Computed values

compound, space group, case, theory, remark, result
Ga2PSb, I-42d, "Ge substituting for P, 1 in 10", HSE06 hybrid DFT, -, calculated max. energy gap near E_F 1.423 eV; calculated energy separation between the highest filled and lowest empty states 0.000 eV
Nb2Tl5S4Cl9, Immm, "substitutional Sn on the Tl site (6-fold site), on 1 of 10 sublattice sites", MS0, -, calculated max. energy gap near E_F 1.774 eV; calculated energy separation between the highest filled and lowest empty states 0.000 eV
PbSnS2, -, "film, in (10-10) orientation,, film thickness ~8 Å, {211}-oriented with respect to the parent cubic axes, Sr in place of the outermost Pb", N12-SX, -, calculated bandgap 1.0 eV
LaIr2SnGe, P4/nmm, "Al substituting for Ge, 1 in 8", r²SCAN+SOC, doubtful: it includes the strain energy of another functional's geometry, substitution energy E_sub -0.2 eV
La5As4Sb, C2/m, -, MACE-MPA-0 (machine-learned potential), -, Θ_D (elastic) 269.6 K
AgCu2PS4, Pmn2_1, "substitutional Mo on the P site, on 1 of 4 sublattice sites", HISS, -, calculated max. energy gap near E_F 1.226 eV; calculated energy separation between the highest filled and lowest empty states 1.226 eV; net μ_spin per cell 1 μ_B; largest local magnetic moment (spin contribution) 0.700 μ_B
Ta2W3S10, Cm, -, rVV10, -, average DOS within approximately ±0.4 eV of the Fermi level 0.355 states/eV per atom
MgZn3S2Se2, P3m1, "substitutional As on the S site (site 2 of 4), on 1 of 12 sublattice sites", DFT (PBEsol), "doubtful: the moment doesn't fit the electron count, so bands are partly filled on this k-mesh", net μ_spin per cell 0.556 μ_B; largest local magnetic moment (spin contribution) 0.117 μ_B
Nb2W8Mo, C2/m, "(001) surface, 6.8 Å film", r2SCAN meta-GGA, -, calculated bandgap 0.0 eV
Ni3Cu2, R-3m, "(10-11) surface, 6.4 Å film", DFT (PBEsol), -, net magnetic moment μ 0.4 μ_B/atom
Nb3TiC2Ge2, P3m1, "substitutional Zr on the Ti site, on 1 of 4 sublattice sites", SG4, doubtful: it includes the strain energy of another functional's geometry, substitution energy E_sub 0.1 eV
B1 InSe, -, "(001) surface plane, 11.6 Å thick layer", vdW-DF-cx, doubtful: it includes the strain energy of another functional's geometry, surface energy γ 0.4 J m⁻²